OFR2 run on tetragonal Mg2ZrAu4Ge in P4/mmm finished: energy of formation = -0.39 eV per atom
r²SCAN run on BaAg2GaGe in I-4m2 finished: resistivity times mean free path, ρλ (along c) = 32.79 10⁻¹⁶ Ω m²